Calculations on MgIr2O4 (space group Fd-3m, #227) with LDA (remark: doubtful) yield a hole effective mass m_h* harmonically averaged over directions of 6.766 m0.